DFT results

[r2SCAN] Ni2CuAl (space group Pmm2), (110) facet, 4.2-Å-thick slab: mean density of states in a window of roughly ±0.2 eV centred on E_F = 0.669 states/eV per atom
[PBE+D3(BJ)] alpha-Sn (space group Fd-3m) (remark: doubtful): mean density of states in a window of roughly ±0.2 eV centred on E_F = 0.058 states/eV per atom
[PBEsol] Ti, (10-10)-oriented slab, with a thickness of about 14 Å: mean density of states in a window of roughly ±0.2 eV centred on E_F = 1.218 states/eV per atom
[PBEsol] B2 FeRh, (110) facet, 6.3-Å-thick slab (remark: doubtful): mean density of states in a window of roughly ±0.2 eV centred on E_F = 0.921 states/eV per atom
[r2SCAN+rVV10] W, (111) film, about 7 Å thick: mean density of states in a window of roughly ±0.2 eV centred on E_F = 0.896 states/eV per atom
[PBE] ordered PdGe0.5Si0.5 (space group Pmc2_1), (010) facet, 6.3-Å-thick slab (remark: doubtful): mean density of states in a window of roughly ±0.2 eV centred on E_F = 0.329 states/eV per atom
[PBE] CrFeAs (space group P4/nmm), (001) facet, 11.7-Å-thick slab (remark: doubtful): mean density of states in a window of roughly ±0.2 eV centred on E_F = 0.804 states/eV per atom, near-E_F spin polarization = 57.23 %, maximum spin magnetic moment on a single atom = 2.428 Bohr magnetons
[MS2] TaTe4, (110)-oriented slab, about 9 Å thick, with selenium in place of the outermost tellurium: mean density of states in a window of roughly ±0.2 eV centred on E_F = 0.416 states/eV per atom